{"formula": "gadolinium nickel oxide (GdNiO3)", "sg": "R-3c, #167", "xc": "HSE06", "calculated band gap [eV]": 0.00}
{"formula": "Pt4Sn5 intermetallic", "sg": "P63/mmc, #194", "xc": "r2SCAN", "wavelength (dip in reflectance) [nm]": 620, "reflectance (dip in reflectance) [%]": 52}